{"formula": "ZB indium phosphide", "case": "technetium substitutional on indium, overall spin moment 1 μB when the defect charge is +1, 0 μB when it is 0", "xc": "r2SCAN meta-GGA", "remark": "such barriers missed their lab check, and real ones can be far lower", "E_b,n (classical, CC diagram, q = +1 before capture) [eV]": 1.18, "Marcus-theory energy barrier to electron capture, initial charge +1 [eV]": 1.36, "height of the crossing point above the initial-state minimum in the configuration coordinate diagram, hole capture at q = 0 [eV]": 0.10, "activation barrier for capture of a hole at charge 0, Marcus model [eV]": 0.09}
{"formula": "H3O⁺-assisted cleavage of the Si–O bond by H3PO4 in water for the SiF3-OSi(OH)3 cluster model of SiO2", "case": "3 extra explicit H2O, [preassociated etchant] = 1 M, associative mechanism", "xc": "ωB97M-V/C-PCM//B3LYP-D4", "remark": "this method missed its lab check", "relative Gibbs energy of the pre-reactive complex (25 °C, separated reactants as zero) [kJ/mol]": 37.2, "Gibbs free energy of the first intermediate (adduct) relative to the separated reactants at 25 °C [kJ/mol]": 40.3, "Gibbs energy at 25 °C of the second transition state, where the silicon–oxygen bond forms, referenced to infinitely separated reactants [kJ/mol]": 61.7, "Gibbs free energy change from the separated reactants to the second intermediate, an adduct, at 25 °C [kJ/mol]": 58.5, "Gibbs free energy change for forming the third intermediate (adduct) from the isolated reactants at 25 °C [kJ/mol]": 68.4, "G(TS4) − G(separated reactants) for Si-O cleavage at 25 °C [kJ/mol]": 68.5}
{"formula": "alpha-beryllium oxide", "case": "rhenium substitutional on beryllium, under the most favourable growth conditions for the dopant, Δμ_Re = 0 eV and Δμ_Be = -3.48 eV relative to the elemental phases", "xc": "r2SCAN with HSE06 band edges", "remark": "an unsure finite-size correction; not checked against measurements", "defect formation energy of the +5 charge state for E_F at the valence band edge [eV]": -3.10, "defect formation energy of the +4 charge state for E_F at the valence band edge [eV]": -3.15, "defect formation energy of the +3 charge state for E_F at the valence band edge [eV]": -2.74, "defect formation energy of the +2 charge state for E_F at the valence band edge [eV]": -0.49, "defect formation energy of the -3 charge state for E_F at the valence band edge [eV]": 30.51, "defect formation energy of the -4 charge state for E_F at the valence band edge [eV]": 39.26}
{"formula": "4H-SiC", "sg": "P63mc", "case": "Mg on Si's site next to Mg on Si's site, on the hexagonal site of Si and the quasi-cubic site of Si, net spin 2 μB at charge 0 and 3 μB at charge -1, in a metastable form at charge -1", "xc": "r2SCAN meta-GGA", "remark": "the spin is unsure; may be a broken-symmetry spin state; this method missed its lab check", "acceptor ionization energy (0/−) [eV]": 0.41, "(0/−) level's depth below the conduction band minimum [eV]": 2.20}
{"formula": "the reaction SiH4* + I* → SiH3* + HI* on Si-terminated Mo3Si(110) precovered with 5.9 I per nm²", "case": "1.35 nm² cell", "xc": "RPBE//rev-vdW-DF2", "remark": "the clean surface was searched harder than the layer; it binds differently on the clean surface", "ΔΔE_TS (covered − clean, each vs. gas phase) [eV]": 2.58}
{"formula": "Al–O bond cleavage by HF in the aluminum silicate cluster model Al(OH)2(H2O)-OSi(OH)3 in aqueous solution", "case": "3 additional explicit water molecules, 1 M etchant, pathway in which the metal first binds the incoming group", "xc": "ωB97M-V/SMD//B3LYP-D4", "remark": "this method missed its lab check; the metal has fewer neighbors than in many solids, so may react far more easily than its film; the metal may hold too few waters; ωB97M-V's barriers on metals are below measured ones; forms with a further bridge, which can be much lower, were left out", "continuum solvation correction ΔΔG_solv to the free-energy barrier at 25 °C [kJ/mol]": -10.7, "zero-point correction to the Gibbs free energy barrier at 25 °C [kJ/mol]": -6.4, "thermal enthalpy term in the activation free energy at 25 °C [kJ/mol]": -1.2, "−TΔ‡S (25 °C) [kJ/mol]": 1.1}
{"formula": "m-HfO2(-111) (clean)", "case": "reaction MoF6 → MoF5* + F* (dissociative adsorption), surface cell area 1.31 nm²", "xc": "r2SCAN+rVV10", "remark": "not checked against measurements", "adsorption energy of the reactant before it reacts (negative values mean binding) [eV]": -2.73}
{"formula": "a-InGaZnO (In:Ga:Zn = 1:2:1)", "case": "O atom (neighbours In at 2.12 Å (which has 5 O), In at 2.18 Å (5 O), In at 2.19 Å (5 O), In at 2.23 Å (6 O); 2.71 Å from the defect) at an O vacancy (charge +2; the missing O was bonded to 2 In, 1 Ga and 1 Zn; nearest metals In at 2.3 Å, In at 2.5 Å, Ga at 2.5 Å, Zn at 2.5 Å and In at 3.3 Å)", "xc": "LAK with a full core hole on r2SCAN geometries", "remark": "such values missed their lab check; a learned potential made the glass", "chemical shift of the O K absorption edge onset vs. the same atom with the defect absent [eV]": -0.51, "O K-edge absorption centroid shift relative to the same atom without the defect [eV]": -0.06}
{"formula": "rutile TiO2 with 1 Be for Ti and 2 Sb for Ti in 16 formula units", "case": "lowest arrangement found, stress-free, space group P1, the ideal rutile cell's axes a ≤ b", "xc": "PBEsol on r2SCAN+rVV10 geometries", "remark": "this method missed its lab check; the rutile cell is partly reconstructed; the rutile cell can't hold a distortion that may lower it", "aa component of the electronic dielectric tensor": 6.30, "optical dielectric constant along the b axis": 6.29, "electronic (ion-clamped) permittivity along c": 7.42}
{"formula": "SiCl4* dissociation to SiCl3* + Cl* on the (100) face of Ni-terminated δ-Ni2Si, axes chosen so that b < a < c, carrying 15.3 Si per nm²", "case": "1.05 nm² surface supercell", "xc": "harmonic transition-state theory on r2SCAN+rVV10//rev-vdW-DF2", "remark": "the same calculation in rev-vdW-DF2 missed its lab check on clean surfaces' barriers", "log₁₀ of the forward rate constant k_f (s⁻¹) at 200 °C": 3.5, "log₁₀ of the forward rate constant k_f (s⁻¹) at 300 °C": 5.0, "log₁₀ of the forward rate constant k_f (s⁻¹) at 400 °C": 6.1, "log10 of the reverse rate coefficient in s⁻¹ per surface site at 300 °C, for unit coverages of the reacting species": -1.5, "log10 of the reactive uptake coefficient per gas-surface collision at T = 300 °C": -7.0}
{"formula": "amorphous Ga2O3", "case": "reaction Ga-O + NH3 → Ga-NH2 + H-O of one molecule with one Ga-O bond, at one 1.78 Å bond picked for a low transition state, with the attacked Ga bonded to 4 O, and the leaving O to 2 Ga at an angle of 140° to the bond", "xc": "PBE0-D3(BJ) on r2SCAN+rVV10 geometries", "remark": "barely checked against measurements; a learned potential made the glass; other bonds change too; probably about 0.2 eV too low, to judge by coupled cluster on molecules; the search is unsure in glasses with a metal; the attacked bond doesn't fully break", "barrier height ΔE‡ relative to the infinitely separated molecule and glass [eV]": 0.29, "activation energy E_a from the lowest-energy pre-reaction state at the bond [eV]": 0.42}
{"formula": "interstitial O atom close to the interface of amorphous Al2O3 with single-layer MoS2", "case": "0.2 Å into the monolayer MoS2 from interface 1, bonded to 1 S at charge 0, bonded to 1 Al + 1 S at charge -2", "xc": "HSE06+D3(BJ)", "remark": "one site in one model; one charge is only metastable; includes a wider rearrangement of the stack; not converged with the cell's size; this method missed its lab check", "ε(-1/-2) − E_VBM (monolayer MoS2) [eV]": 2.23, "E_C − ε(-1/-2) for monolayer MoS2 [eV]": -0.11, "thermodynamic transition level ε(-1/-2) relative to the valence band maximum of amorphous Al2O3 [eV]": 2.77, "thermodynamic transition level (-1/-2), energy below the conduction band minimum of amorphous Al2O3 [eV]": 2.67}
{"formula": "amorphous In-Ga oxide (In:Ga = 2:1)", "case": "In atom (with a share of the trapped electrons; neighbours O at 2.15, 2.15, 2.23, 2.25 and 2.33 Å; nearest metal In at 3.07 Å; 2.63 Å from the defect) at interstitial H (charge -1; as a hydroxyl; nearest metals In at 2.6 Å, In at 2.6 Å, Ga at 2.8 Å, Ga at 2.9 Å and In at 2.9 Å)", "xc": "HSE06 ΔSCF on r2SCAN geometries", "remark": "not checked against measurements; a learned potential made the glass; it may ionize in a larger cell; metals trap two of the electrons, and in HSE06 such forms are almost never as stable as charge +1; includes a lasting rearrangement of the glass; without the cell's charged background, about 0.2 eV higher per unit of positive charge", "In 3d core-level shift (CLS) from the mean In binding energy in the pristine film [eV]": -0.61}
{"formula": "Pca2_1 ZrO2 (001) slab in vacuum (6 cation layers)", "case": "polar axis ∥ c, NH3 coverage of 2 per 27 Å² cell on each face, face signs from as-cut P", "xc": "r2SCAN+rVV10", "remark": "not checked against measurements; the film left that phase as it relaxed, and what it became depends on the search", "slab energy in excess of the bulk crystal and free NH3 at 0 K, divided by the total area of both surfaces [J/m^2]": 0.516, "E_rel w.r.t. monoclinic P21/c bulk and NH3(g) at 0 K [meV per cation]": 178.0}
{"formula": "hydrogen interstitial (H_i) in amorphous In-Al oxide with In:Al = 2:1", "case": "defect charge -1, H bridging two In at 1.76 and 2.12 Å, H to nearest O 2.30 Å", "xc": "r2SCAN meta-GGA", "remark": "a learned potential made the glass; this method's wavenumbers just missed their lab check", "highest harmonic wavenumber of H [1/cm]": 1680, "H Bader charge [e]": -0.40}
{"formula": "non-crystalline HfAl2O5", "case": "reaction Al-O + H2 → Al-H + H-O of one molecule with one Al-O bond, one typical site, d(Al–O) = 1.79 Å, ∠Al–O–X = 107°, 109° and 110° to this bond, attacked Al coordination 4 O, leaving O coordination 2 Al + 2 Hf", "xc": "rev-vdW-DF2 on r2SCAN+rVV10 geometries", "remark": "the same calculation in r2SCAN+rVV10 missed its lab check on reaction energies; a learned potential made the glass; other bonds change too; the search is unsure in glasses with a metal; the attacked bond doesn't fully break", "overall reaction energy from the free gas molecule and guest-free glass to the product (negative if downhill) [eV]": 1.92}